{"compound": "surface reaction ZrHI3* → ZrI3* + H* on aluminum-terminated D023-ZrAl3(110)", "method": "rev-vdW-DF2", "d_TS(Zr-H), breaking bond [Å]": 2.88, "absolute value of the transition-state imaginary frequency, frozen slab [cm-1]": 277, "net adsorbate charge at the transition state from Bader analysis [e]": -1.29, "ΔE_ZPE‡ for the forward reaction [eV]": -0.06}